Crystal	Symmetry	Case	Functional	Binding energy of a single interstitial H atom [eV]	ΔV$_{rel}$(H_i) [Å3]	H-induced change in net cell magnetic moment (one atom added) [μ_B]
W$_{2}$N$_{3}$	#8	H in an interstitial position (H$_{i}$)	DFT-r2SCAN	-0.33	2.2	0.00